DFT results

formula	symmetry	case	functional	work function Φ [eV]
orthorhombic PdTa2	Fmmm, #69	(110) slab, 13.8 Å film	MS0	4.21